DFT-HSE06 predicts that a defect pair of Mg replacing Al and Ge replacing Al (MgAl–GeAl) in corundum (Al₂O₃) (charge +1, spin 1/2, about C1 symmetry, nucleus: Al with 6 O at 1.83 to 2.01 Å, 1.85 Å from the atom with the most spin) (remark: HSE06, which gave the structure, may spread the hole too far) has a quadrupole coupling constant CQ(²⁷Al) of 2.63 MHz, a η_EFG of 0.41, an atomic spin population (Voronoi partitioning) of -0.008 electrons, a local s-channel spin population (PAW-sphere projection) of -0.003 electrons, a p contribution to the site's PAW-sphere spin magnetisation of -0.005 electrons and a d-projected spin magnetization within the atom's PAW sphere of -0.002 electrons.

r2SCAN+rVV10 gives the reaction Mg-O + H2 → Mg-H + H-O of one molecule with one Mg-O bond in amorphous MgSiO₃ network (one Mg–O bond (2.01 Å, chosen for a low saddle-point energy), Mg under attack 4-fold coordinated by O, leaving O shared by 1 Si and 3 Mg at 88°, 91° and 122° to the bond) (remark: a learned potential made the glass; other bonds change too; rough, as the saddle's unstable mode wasn't resolved; includes a lasting rearrangement of the glass; a higher saddle may lie on the way) a change in zero-point energy from the isolated gas molecule and empty glass to the transition state of 0.21 eV.